DFT results

* V8C7 (P4332), Co_i defect: r²SCAN binding energy (BE) of one additional Co atom -3.59 eV, relaxation volume of one Co interstitial 9.2 Å^3, ΔM_tot of the cell on adding one Co atom 0.00 μ_B
* Ag16In8Al8Se31S (P1): HSEsol calculated band gap with SOC 1.48 eV, mass per unit volume 5.45 g/cm³, decomposition energy ΔEd (compound minus competing phases) 3 meV atom⁻¹
* Bi3SbS6 (P21/m): DD-r2SCANH with spin-orbit coupling DD-r2SCANH minimum direct gap minus fundamental gap 0.08 eV
* YRh4Ge2(410) slab (Pnma): r²SCAN (remark: on (410), with the saddle 0.47 eV below the gas) r²SCAN barrier height Eb for dissociative chemisorption of gaseous H2 0 eV
* Bi11In20MoSe48 (P1): r2SCAN+rVV10 mass per unit volume 6.22 g/cm³, cohesion energy 3.20 eV/atom
* Na2AuSb (Cmcm): r²SCAN formation energy E_f of the most favorable swap defect between two different elements 1.27 eV
* orthorhombic perovskite YGaO3: r2SCAN+rVV10 total magnetic moment per atom 0.00 Bohr magnetons per atom
* Hf2SnC MAX phase (P63/mmc), (0001) surface: r²SCAN energy of carbon adsorption with the regularized-restored SCAN (r²SCAN) functional 1.21 eV
* CrIrO4 (I41md): r²SCAN mass per unit volume 8.41 g/cm³, decomposition energy ΔEd (compound minus competing phases) 5 meV atom⁻¹, cohesion energy 5.24 eV/atom, Fermi-level density of states 0.32 per eV per atom
* Lu2Zr2O7 (C2/m): r²SCAN atomic volume 15.8 A^3/atom
* Mg3ZnTe4(110) slab (P-43m): HSE06, as a correction to r2SCAN+rVV10 IP_HSE06 6.19 eV, depth of the HSE06 conduction band edge below the vacuum level at the most stable surface 3.38 eV
* Cs3Zn2F7 (I4/mmm): r²SCAN atomic volume 17.2 A^3/atom
* CdO (Fm-3m): r²SCAN total magnetic moment per atom 0.00 Bohr magnetons per atom
* stannite Cu2ZnGeS4: the study of doping limits (r2SCAN+rVV10, against HSE06's band edges) n-type Fermi-level limit below EC 0.84 eV, p-type pinning level E_pin − E_VBM 0.18 eV
* K4U3O10 (I4/mmm): r²SCAN total magnetic moment per atom 0.00 Bohr magnetons per atom
* Cs2S3 (Cmc21): derived from HSE06, and from the study of self-trapping (r2SCAN, with the carrier's self-interaction removed), with any spin-orbit correction calculated electron polaron level relative to the valence band maximum, with any spin-orbit correction to Eg 0.71 eV
* Ca4Mg3Al5 (P63/mmc): r2SCAN+rVV10 mass per unit volume 2.18 g/cm³, decomposition energy ΔEd (compound minus competing phases) 23 meV atom⁻¹, cohesion energy 3.01 eV/atom, Fermi-level density of states 0.45 per eV per atom
* TiZn4 (Imma): r2SCAN+rVV10 bulk modulus 112 GPa
* Sc3S4(101) slab (C2/m): r²SCAN workfunction 3.68 eV
* SnSe2 (I-42d): r2SCAN+rVV10 total magnetic moment per atom 0.00 Bohr magnetons per atom
* Nb4NiB (P4/mcc): r²SCAN atomic volume 14.6 A^3/atom
* MnGaGe (P4/nmm): r²SCAN total magnetic moment per atom 0.00 Bohr magnetons per atom [experiment: saturation moment per atom = 0.553 μB (Cu2Sb type)]
* Zr4CuAl (P4/mmm): r²SCAN heat of formation -0.20 eV/atom
* Hg4TeS3 (Pmn21): r²SCAN mass per unit volume 7.56 g/cm³, decomposition energy ΔEd (compound minus competing phases) 38 meV atom⁻¹, cohesion energy 1.81 eV/atom
* Ni3Ge2O5(OH)4 (P31m), (0001) surface: r2SCAN+U+rVV10 (remark: may be polar) γ_surf 0.56 J/m2
* RbNaTe5 (Cm): r²SCAN bulk modulus 12 GPa
* Ba8Bi15NbO48 (P312): r²SCAN atomic volume 17.4 A^3/atom
* CuRhSnS4 (Imma): r2SCAN+rVV10 bulk modulus 101 GPa
* NaRuOBr4 (C2/m): r2SCAN+rVV10 heat of formation -0.85 eV/atom
* Co4Rh (I4/m): r²SCAN total magnetic moment per atom 1.78 Bohr magnetons per atom
* BaIn4Se7 (Pmn21): HSE06 calculated lowest direct bandgap 2.08 eV
* Ti8CN4 (P-4m2), dilute Sb solute: PBEsol ΔH_sol(Sb on Ti site) 3.28 eV, E_sol(Sb_Ti) at the solubility limit 4.21 eV, ΔV per Sb-for-Ti substitution 6.9 Å^3